r2SCAN meta-GGA run on wurtzite GaN [P6_3mc, #186], native N interstitial complexed with a B dopant on a Ga site (N_i–B_Ga), charge +1, Cs symmetry, local vibrational mode: the 7th highest of 8, shared by the defect's B and N, in a phonon gap (remark: its lab check passed, but had no case like this) finished: harmonic wavenumber = 406 cm-1, harmonic wavenumber (¹⁵N in place of ¹⁴N at the defect's N) = 399 cm-1, harmonic wavenumber (¹⁰B in place of ¹¹B at the defect's B) = 408 cm-1, harmonic wavenumber (¹⁵N in place of ¹⁴N at an N 1.65 Å from the defect's B) = 404 cm-1